{"compound": "ordered ZrSe₁.₅S₀.₅", "system": "2D sheet, using the Pt₂Se₃S cell parameters", "method": "DFT (PBE)", "CBM depth below vacuum [eV]": 5.26}
{"compound": "Zn₂PBr", "system": "2D sheet", "method": "PBEsol+D3", "remark": "doubtful", "CBM depth below vacuum [eV]": 3.82}
{"compound": "Sr₅SnO₆", "system": "2D sheet", "method": "HSE06@PBE", "remark": "doubtful", "CBM depth below vacuum [eV]": 0.95}
{"compound": "InI", "system": "2D sheet, uniaxially strained in-plane by +1%, normal to a shortest lattice vector", "method": "DFT-LDA", "CBM depth below vacuum [eV]": 3.06}